Sc2AsSb (11-20) [R-3m, No. 166] (t_film = 3.9 Å) was studied in HSEsol (remark: doubtful: this k-mesh is coarse for a metal), where its electron affinity equals 3.84 eV.
Within DFT-PBEsol, strontium nitride fluoride (001) [Fd-3m, No. 227] (t_film = 5.3 Å) is found to have an electron affinity of 1.63 eV.
cadmium germanium nitride (010) [Pna21, No. 33] (t_film = 13.7 Å) was studied in TASK, where its electron affinity equals 3.69 eV.
PtCaH4 (100) [Immm, No. 71] (t_film = 11.6 Å) was studied in DFT (LDA), where its electron affinity equals 4.22 eV.